Simulation summary

- Ni$_{2}$CoW (space group #139), (100) surface, 7.0 Å film: DFT (r2SCAN) theoretical bandgap energy 0.00 eV
- Ti3Cu2Pb3 (space group P-62m): DFT (PBEsol) density of states within about 0.4 eV of the Fermi energy 0.820 states/eV per atom
- GaZn$_{3}$La$_{4}$ (space group #166), (11$\bar{2}$0) surface, 7.8 Å film: hybrid DFT (HSE06) (remark: doubtful: it includes the strain energy of another functional's geometry) E$_{surf}$ 0.82 J/m^2
- WCuO$_{4}$ (space group #14): hybrid DFT (HSE06) (remark: not the ground state) magnetization M 0.17 μB per atom